Task: estimate the SG4 result for the titanium tantalum gallium nitride Ti3TaGa2N2 (space group #156).
Answer: average DOS within approximately ±0.2 eV of the Fermi level 0.459 states/eV per atom

Q: What does mBEEF give for TiFeNiAl intermetallic (space group #216)?
A: The average DOS within approximately ±0.2 eV of the Fermi level is 0.354 states/eV per atom, the average vF is 3.705 10⁵ m/s, the spin polarisation in the vicinity of the Fermi level is 91.11 % and the largest local spin magnetic moment μ_spin is 1.113 μB.

Q: What does MS1 give for fluorite-type In2Au (+1.6% uniaxial strain along [111], other dimensions held)?
A: The average DOS within approximately ±0.2 eV of the Fermi level is 0.336 states/eV per atom, the average vF is 11.67 10⁵ m/s, the energy difference ΔE with respect to the unstrained lattice is 0.839 meV per atom and the uniaxial stress (tension positive) is 1.343 GPa.

Task: estimate the DFT (PBEsol) result for the titanium rhodium silicide Ti2RhSi2 (space group #127).
Answer: average DOS within approximately ±0.2 eV of the Fermi level 0.560 states/eV per atom, Hill-averaged shear modulus GH 119.0 GPa, Young's modulus (Voigt–Reuss–Hill average) 293.5 GPa, C11 351.9 GPa, C12 132.2 GPa and C13 109.7 GPa

Q: What does N12 give for Y2Ir2Cd intermetallic (space group #71)?
A: The average DOS within approximately ±0.2 eV of the Fermi level is 0.627 states/eV per atom.

Q: What does r2SCAN meta-GGA give for Ti4WCu3 intermetallic (space group #123) (on the lattice of Ti4WZn3)?
A: The average DOS within approximately ±0.2 eV of the Fermi level is 0.807 states/eV per atom, the spin polarisation in the vicinity of the Fermi level is 2.98 % and the largest local spin magnetic moment μ_spin is 0.811 μB.

Q: What does DFT (PBEsol) give for Si3C (space group P63mc)?
A: The average DOS within approximately ±0.2 eV of the Fermi level is 0.186 states/eV per atom.

Q: What does DFT (PBEsol) give for SrCa2Au3 intermetallic (space group #123)?
A: The average DOS within approximately ±0.2 eV of the Fermi level is 0.646 states/eV per atom, the Hill-averaged shear modulus GH is 22.57 GPa, the Young's modulus (Voigt–Reuss–Hill average) is 59.39 GPa, the C11 is 79.42 GPa, the C12 is 39.17 GPa and the C13 is 42.45 GPa.

Task: estimate the SCAN result for the molybdenum tungsten nitride Mo2W3N5 (space group #187).
Answer: average DOS within approximately ±0.2 eV of the Fermi level 0.556 states/eV per atom

Task: estimate the DFT (PBEsol) result for the titanium vanadium boride TiVB4 (space group #71).
Answer: average DOS within approximately ±0.2 eV of the Fermi level 0.297 states/eV per atom, Hill-averaged shear modulus GH 265.8 GPa, Young's modulus (Voigt–Reuss–Hill average) 606.5 GPa, ħω_p (directional average) 5.363 eV, ⟨ρλ⟩ (orientational average) 9.887 10⁻¹⁶ Ω m² and ν (Hill average) 0.141

Q: What does DFT (PBEsol) give for hexagonal close-packed Ti (+0.5% uniaxial strain along [11-20])?
A: The average DOS within approximately ±0.2 eV of the Fermi level is 1.131 states/eV per atom, the average vF is 2.689 10⁵ m/s, the energy difference ΔE with respect to the unstrained lattice is 0.210 meV per atom and the uniaxial stress (tension positive) is 0.682 GPa.

Task: estimate the optB88-vdW result for Mo2IrRh intermetallic (space group #123).
Answer: average DOS within approximately ±0.2 eV of the Fermi level 0.566 states/eV per atom and average vF 6.609 10⁵ m/s

Q: What does DFT (PBEsol) give for PbSiCSn (space group #156)?
A: The average DOS within approximately ±0.2 eV of the Fermi level is 0.325 states/eV per atom and the average vF is 7.305 10⁵ m/s.

Q: What does vdW-DF3-opt1 give for Cu2SnGeP4 (space group I-4)?
A: The average DOS within approximately ±0.2 eV of the Fermi level is 0.485 states/eV per atom.

Task: estimate the DFT (PBEsol) result for Pd2CuZn5 (space group I4/mmm).
Answer: average DOS within approximately ±0.2 eV of the Fermi level 0.324 states/eV per atom

Q: What does mBEEF give for TaW3 intermetallic (space group #71) (+2% biaxial strain in the (001) plane)?
A: The average DOS within approximately ±0.2 eV of the Fermi level is 0.367 states/eV per atom, the average vF is 8.007 10⁵ m/s, the energy difference ΔE with respect to the unstrained lattice is 18.15 meV per atom and the average in-plane stress (σxx + σyy)/2 (tensile > 0) is 9.115 GPa.

Q: What does TM give for the cobalt silicide CoSi2 (space group #140)?
A: The average DOS within approximately ±0.2 eV of the Fermi level is 0.335 states/eV per atom.

Task: estimate the DFT (PBEsol) result for Ca3Mg3In2 intermetallic (space group #189) (remark: doubtful).
Answer: average DOS within approximately ±0.2 eV of the Fermi level 0.556 states/eV per atom

Task: estimate the HSE06 hybrid DFT result for Pt2CoAl3 intermetallic (space group #123).
Answer: average DOS within approximately ±0.2 eV of the Fermi level 0.224 states/eV per atom, Hill-averaged shear modulus GH 84.11 GPa, Young's modulus (Voigt–Reuss–Hill average) 221.7 GPa, C11 354.0 GPa, C12 94.63 GPa and C13 163.8 GPa

Task: estimate the r2SCAN meta-GGA result for Co2NiAl intermetallic (space group #123) (-3% uniaxial strain along [110], other dimensions held).
Answer: average DOS within approximately ±0.2 eV of the Fermi level 0.652 states/eV per atom, average vF 2.575 10⁵ m/s, spin polarisation in the vicinity of the Fermi level -65.32 %, largest local spin magnetic moment μ_spin 1.668 μB, energy difference ΔE with respect to the unstrained lattice 14.41 meV per atom and uniaxial stress (tension positive) -14.17 GPa

Task: estimate the r2SCAN+rVV10 result for AlMo4SiN2 (space group #187).
Answer: average DOS within approximately ±0.2 eV of the Fermi level 0.822 states/eV per atom

Task: estimate the HSE06 hybrid DFT result for the titanium vanadium germanide TiVGe (space group #139) (+1% uniaxial strain along [100], other dimensions held).
Answer: average DOS within approximately ±0.2 eV of the Fermi level 0.422 states/eV per atom, energy difference ΔE with respect to the unstrained lattice 0.907 meV per atom and uniaxial stress (tension positive) 1.875 GPa

Q: What does mBEEF give for LiTiZnGa (space group Pmmm) (on the lattice of MgTiZnGa)?
A: The average DOS within approximately ±0.2 eV of the Fermi level is 0.572 states/eV per atom and the average vF is 3.870 10⁵ m/s.

Q: What does DFT (PBEsol) give for the scandium titanium nitride Sc2TiN3 (space group #139)?
A: The average DOS within approximately ±0.2 eV of the Fermi level is 0.215 states/eV per atom, the Hill-averaged shear modulus GH is 184.7 GPa, the Young's modulus (Voigt–Reuss–Hill average) is 439.9 GPa, the C11 is 477.6 GPa, the C12 is 124.1 GPa and the C13 is 107.5 GPa.